At the HSE06 on r2SCAN geometries level, a Zn atom (bonded to 4 O at 1.87 to 2.14 Å) in Ga-Zn-O in the amorphous phase (Ga:Zn at. ratio 1:2) (pristine, quenched model 7) (remark: such values missed their lab check; a learned potential made the glass; the sign means little, as η is near 1) shows a quadrupole coupling C_Q of ⁶⁷Zn of -24.9 MHz.
According to LAK on r2SCAN geometries, a Zn atom (bonded to 4 O; 3.33 Å from the defect) at an O vacancy holding one H (charge +1; as H on metal; the missing O was bonded to 2 In and 1 Zn; nearest metals Zn at 2.0 Å, In at 2.1 Å, In at 2.5 Å, Zn at 2.8 Å and Zn at 3.2 Å) in In-Zn-O in the amorphous phase (In:Zn at. ratio 1:5) (remark: such values missed their lab check; a learned potential made the glass) has a quadrupole coupling C_Q of ⁶⁷Zn of 17.5 MHz.
At the r²SCAN level, a Zn atom (bonded to 4 O; to 5 O without the defect; 3.97 Å from the defect) at interstitial H (charge -1; as H on metal; nearest metals Ga at 1.6 Å, Zn at 1.7 Å, Zn at 2.7 Å, Ga at 2.7 Å and Ga at 3.2 Å) in Ga-Zn-O in the amorphous phase (Ga:Zn at. ratio 1:1) (remark: such values missed their lab check; a learned potential made the glass; usually not the lowest form at this charge; includes a lasting rearrangement of the glass) shows a quadrupole coupling C_Q of ⁶⁷Zn of 14.8 MHz and a field-gradient asymmetry η of 0.78.
At the LAK on r2SCAN geometries level, a Zn atom (bonded to 4 O; 2.52 Å from the defect) at interstitial H (charge +1; as a hydroxyl; nearest metals Zn at 2.5 Å, Zn at 2.5 Å, Zn at 2.6 Å, Zn at 2.8 Å and Zn at 2.9 Å) in Ga-Zn-O in the amorphous phase (Ga:Zn at. ratio 1:5) (remark: such values missed their lab check; a learned potential made the glass; includes a lasting rearrangement of the glass) shows a quadrupole coupling C_Q of ⁶⁷Zn of 28.3 MHz.